Simulation summary

r2SCAN+rVV10 with HSE06 band edges gives Ni(110) (Fm3̄m)/CsCl(110) (Pm3̄m), lattice match 2 (remark: this method failed a lab check: a barrier's change between two metals on one substrate) an n-type Schottky barrier of 2.23 eV and a p-type Schottky barrier of 4.36 eV.